First-principles data

Task: estimate the r2SCAN result for Cl at the Σ17 (530)[001] symmetric tilt grain boundary in bcc Mo (substituting for Mo, 3.46 solute atoms per nm²) (remark: the solute changed the boundary's structure).
Answer: d_min(Cl-Mo) 2.44 Å, Cl solute Bader net charge -0.82 e and grain boundary expansion relative to the clean boundary, measured along the boundary normal 0.10 Å